Calculated properties

Within r²SCAN with HSE06 band edges, P on Si's site in β-MoSi2 (space group P6222) is found to have a trap level E_t − E_v (0/+1) of 0.54 eV and a trap depth E_c − E_t (0/+1) of 0.00 eV. Within HSE, the (100) surface plane of perovskite strontium metagermanate (SrO termination above GeO2, from the bulk band edges) is found to have an ionisation energy of 4.29 eV. Within DD-RSH-CAM, Ge on Sn's site in Sn3GeO8 (space group Immm) (site 4f at 0.25 0.5 0) is found to have a trap level E_t − E_v (+1/+2) of 1.24 eV, a trap depth E_c − E_t (+1/+2) of 2.97 eV, a trap level E_t − E_v (0/+1) of 1.66 eV and a trap depth E_c − E_t (0/+1) of 2.55 eV. A disordered solid solution of Ni0.625Co0.375O (space group Fm-3m, no. 225) was studied in r²SCAN+U, where its V/N equals 9.3 Å³/atom.